PBEsol ΔSCF on r2SCAN+rVV10 geometries run on bare a-InGaZnO₄ surface, surface Ga atom (bonded to 3 O, and to F of the adsorbate; 1.6 Å below the adsorbate-free surface's top heavy atom) beside reacted F2 (split into F (on Ga and Zn) and F (on Zn)), coverage 0.86 per nm² (remark: its lab check passed, but had no case like this; one small patch, and a learned potential made the glass; its calibration, in a metal, may not carry over; other products may be lower) finished: Ga 2p3/2 XPS binding energy referred to the vacuum level of the surface before adsorption and calibrated to a single measured peak = 1122.81 eV
DFT (LDA) run on TiO₂:In,Sb (rutile, 4 In_Ti + 4 Sb_Ti in 8 f.u.), lowest arrangement found, stress-free, space group P-421m, the ideal rutile cell's axes a ≤ b, single domain at 0 K and fixed strain (remark: the same calculation in r2SCAN+rVV10 missed its lab check; the gap is narrow, which makes responses unsure; undoped rutile TiO2 comes out much too soft) finished: large-signal εr (E ∥ b, ±1 MV/cm) = 14.3, P(1 MV/cm) − P(0) along b = 1.18 μC/cm², energy stored per unit volume in a 1 MV/cm field parallel to b = 0.59 J/cm³
RPBE//r2SCAN+rVV10 run on fluorinated β-Ga₂O₃(010), θ(F) = 11.6 nm⁻², ligand transfer F* + AlCl(CH3)2 → Cl* + AlF(CH3)2, which hands Cl to a top Ga atom (originally bonded to 3 F and 2 O; already with 2 Cl in place of as many F), 1.37 nm² cell (remark: r2SCAN+rVV10 missed its lab check on barriers; a higher saddle may lie on the way; other bonds change too; the ligand ends on another atom; the surface is metastable, as it has a lower form) finished: Ea,overall (largest rise from any state to a later one, incl. desorption) = 1.08 eV
r2SCAN+rVV10 run on Sb_6 cluster on the bare TiN(111) surface with Ti as the outermost layer, lowest form found, unreacted with the surface (remark: this method missed its lab check; a larger cell may hold a lower, longer shape; the program warned about an electronic state; the slab's magnetism may be an artefact) finished: single-atom removal energy, referenced to an isolated adatom on the surface = 0.04 eV
PBEsol ΔSCF on r2SCAN+rVV10 geometries run on adsorbate-free Ru (0001) facet, Se atom (bonded to 2 H, and to Ru of the surface) of intact adsorbed H2Se, coverage 0.99 per nm² (remark: not checked against measurements; at best metastable, as a reacted form is lower) finished: ΔBE(Se 3d5/2) vs. Se bonded to 2 H in gas-phase H₂Se, after adding the work function Φ of the adsorbate-free surface = -1.30 eV
hybrid DFT (HSE06) run on V_O–H complex near the a-Al₂O₃/a-InGaZnO₄ interface, 2.0 Å into the amorphous Al2O3 from interface 2 (remark: one site in one model; a metastable level; the passivant doesn't stay bonded at the defect; includes a wider rearrangement of the stack; this method missed its lab check) finished: +2/+1 CTL referenced to the VBM of amorphous InGaZnO₄ = 1.84 eV
r2SCAN+rVV10 run on C2H6 adsorbed on bare Pt(111), coverage 0.94 per nm², intact finished: energy cost of deforming the surface to its adsorbed geometry = 0.00 eV, adsorbate preparation energy = 0.01 eV, interaction energy of adsorbate and substrate frozen in their adsorbed geometries = -0.39 eV, change in nonlocal dispersion energy on adsorption = -0.24 eV
RPBE on r2SCAN geometries run on CuAu (No. 123), shear displacement of 1/2[10-1] across the (111) slip plane (remark: not checked against measurements) finished: unstable stacking energy, atoms relaxed only perpendicular to the fault plane = 226 mJ/m², γ-surface energy at the full slip vector, atoms relaxed only perpendicular to the slip plane = 140 mJ/m²
harmonic transition-state theory on rev-vdW-DF2 run on elementary step Ti(CH₃)₂Cl₂* + H* ⟶ Ti(CH₃)Cl₂* + CH₄* on Al-terminated γ-phase TiAl(110) (remark: this method missed its lab check on barriers) finished: log10(kf/s⁻¹) at 200 °C, per site at unit coverages = -2.2, log10(kf/s⁻¹) at 300 °C, per site at unit coverages = 0.5, log10(kf/s⁻¹) at 400 °C, per site at unit coverages = 2.4, common logarithm of the rate constant of the back reaction in s⁻¹ per site, at 300 °C and unit coverages = -0.1
rev-vdW-DF2 run on RhCp(CO)2 adsorbed on Rh(111) precovered with 12.7 H per nm², 1.57 nm² cell finished: q_ads (Bader) = -0.02 e, ΔΦ_ads = -0.66 eV, ω_max of the adsorbate (harmonic) = 3162 cm-1
ωB97M-V//PBE0-D3(BJ) run on gas-phase reaction WO(NMe2)4 → WO(NMe2)3 + NMe2 (remark: not checked against measurements; unsure, as CCSD(T) disagrees) finished: bond dissociation enthalpy at 298 K = 197.2 kJ/mol, reaction free energy at 298 K and 1 bar = 136 kJ/mol, reaction free energy at 500 K and 1 bar = 94 kJ/mol, reaction free energy at 700 K and 1 bar = 54 kJ/mol
r2SCAN ΔSCF on HSE06 geometries run on bilayer of a-HfO₂ on top of a-Al₂O₃, Al atom (bonded to 3 O at 1.81 to 1.84 Å and 1 Hf at 2.90 Å; 1.6 Å from the defect's centre; 1.2 Å into the amorphous Al2O3 from the interface) at an O vacancy (charge 0; 0.5 Å into the amorphous Al2O3 from the interface) in a stack (remark: atoms' shifts narrowly missed their lab check; one small model of the interface; the frozen core made Al's shifts 12% off in test molecules) finished: defect-induced shift in the Al 2p binding energy of the same atom = -1.28 eV
RPBE on rescaled r2SCAN geometries run on RhSi (Pnma), free-standing 0.32 nm thick (001) film, 4 atomic layers, both faces Si-terminated and cut 0.93 Å above the next Rh layer (remark: the relaxation wasn't fully converged; functionals differ widely on its moments) finished: largest local magnetic moment on any atom = 0.20 Bohr magnetons, lowest signed atom-resolved magnetic moment (positive along the largest moment) = 0.07 Bohr magnetons, net total of the atom-resolved magnetic moments (4-atom cell) = 0.54 Bohr magnetons
PBE0-D3(BJ) on r2SCAN+rVV10 geometries run on borophosphosilicate glass with three B and two P to 14 Si (modelled as Si28B6P4O75), one NO molecule, at one cell's bottleneck, in a ring of 4 Si, 1 B, 2 P and 7 O atoms, centred 1.88 Å from the nearest atom of the undisturbed glass, closest contact N to O 2.33 Å (remark: not checked against measurements; the glass is a bond-switching model; the search can miss sites where the gas takes an electron or reacts) finished: gas permeation barrier, taken as the maximum insertion energy along the easiest path through the glass with respect to the free gas = 1.18 eV, diffusion barrier (highest point on the lowest-barrier path through the glass, relative to the lowest-energy site) = 1.48 eV
DFT (r2SCAN) run on YZn₅ (No. 191), r2SCAN structure finished: product of bulk resistivity and electron mean free path for current along a, with constant mean free path = 14.5 ×10⁻¹⁶ Ω m², ρλ along the c axis at constant λ = 13.0 ×10⁻¹⁶ Ω m², ρλ product (constant mean free path, from the direction-averaged conductivity) = 14.0 ×10⁻¹⁶ Ω m²
hybrid DFT (HSE06) run on zinc-blende GaAs (F-43m), vacancy of As next to interstitial H, in its lowest form at each charge finished: change in charged-state formation energy at EF = VBM, q = +2, hydrostatic ΔV/V = -1.5% = 84 meV, change in charged-state formation energy at EF = VBM, q = +2, hydrostatic ΔV/V = +1.5% = -91 meV, E_f(ε) − E_f(0) for charge state q = +2 with EF at the VBM, biaxial strain ε = -2% in the (001) plane, most favorable orientation = 250 meV, E_f(ε) − E_f(0) for charge state q = +2 with EF at the VBM, biaxial strain ε = +2% in the (001) plane, most favorable orientation = 105 meV, E_form(ε = -1%) − E_form(ε = 0), uniaxial σ ∥ [110], q = +2, EF = EV, lowest-energy orientation = 141 meV, E_form(ε = +1%) − E_form(ε = 0), uniaxial σ ∥ [110], q = +2, EF = EV, lowest-energy orientation = 25 meV
LAK ΔSCF on r2SCAN geometries run on non-crystalline Ga-Zn oxide of metal composition Ga:Zn = 1:2, metal atom (of those within 4 Å) whose 1s level changes most at an O vacancy (charge +2) (remark: not checked against measurements; a learned potential made the glass; some sites include a lasting rearrangement of the glass) finished: Zn 2p binding energy shift scatter (1σ, 6 sites where the selected atom is Zn) = 0.30 eV
ωB97M-V/C-PCM//B3LYP-D4 run on the aqueous cleavage of the Si-Si bond of Si(OH)3-SiH3 (a cluster model of silicon) by NH3, 3 further explicit waters, etchant at 1 mol/L, an alternative to the lowest path found, associative path (remark: this method missed its lab check) finished: largest free energy barrier at 25 °C measured from the reactants or any preceding minimum = 97.5 kJ/mol
transition-state theory on ωB97M-V//r2SCAN+rVV10 with a CCSD(T) cluster correction run on H-covered Si(001)-2×1, strained by +3.0% in its plane, reaction PH3(g) + H* → PH2* + H2(g) (exchange with a surface group; the two bonds swap partners) at a surface Si atom, 2.51 nm² cell (remark: not checked against measurements) finished: log₁₀ of the rate of crossing the barrier from the gas, per free site, in s⁻¹, at p = 1 Torr and T = 400 °C = -14.1, log₁₀ of the rate of crossing the barrier from the gas, per free site, in s⁻¹, at p = 1 Torr and T = 600 °C = -10.1, log₁₀ of the rate of crossing the barrier from the gas, per free site, in s⁻¹, at p = 1 Torr and T = 800 °C = -7.6, log₁₀ of the rate of crossing the barrier from the gas, per free site, in s⁻¹, at p = 1 Torr and T = 1000 °C = -5.8, log10 of the surface reaction rate constant in s⁻¹, starting from the adsorbed state, at 400 °C = -6.8, log10 of the surface reaction rate constant in s⁻¹, starting from the adsorbed state, at 600 °C = -2.5
r2SCAN+rVV10 run on strained Si₀.₇₅Ge₀.₂₅(001)-(2×1):H, lattice-matched in plane to Si (strain −1.0%), reaction H* + H* → H2(g) (recombinative desorption) at the two atoms of one dimer (Ge-H and Ge-H), 2.36 nm² cell (remark: one random arrangement of the alloy) finished: ZPE correction to Ea = -0.11 eV, ZPE(separated products) − ZPE(initial state) = -0.14 eV
PW6B95-D3(BJ)//ωB97X-D3(BJ) run on exchange reaction CrO₂Cl₂(g) + Si₂H₆(g) → CrH(O)₂Cl(g) + SiH₃SiH₂Cl(g) (remark: not checked against measurements; a species has a lower, rearranged form) finished: enthalpy of reaction at 298 K = 4.1 kJ/mol
hybrid DFT (HSE06) run on β-silicon nitride, rhodium interstitial (Rhᵢ), net spin 2 μB at charge +1 and 1 μB at charge 0 (remark: such values missed their lab check) finished: 0 K emission peak width (FWHM) for capture of a CBM electron by the +1 charge state = 0.54 eV, spectral width of the emission at T = 0 K (h⁺ capture, initial q = 0) = 0.57 eV
a collision-limit estimate on r2SCAN-D4//PBE0-D3(BJ) with Lindemann falloff run on gas-phase reaction Al(iPr-amd)Cl2 → Al(iPr-amd)Cl + Cl, iPr-amd: N,N'-diisopropylacetamidinate (remark: not checked against measurements) finished: log10 of the upper limit to the rate constant in s⁻¹ at 300 °C in 100 Pa of N₂ = -29.5
ωB97M-V without VV10//ωB97X-D3(BJ) run on gaseous tBu-dad, name: 1,4-di-tert-butyl-1,4-diazabutadiene finished: permanent dipole moment (PDM) = 0.00 D, average static electronic dipole polarizability = 22.3 Å3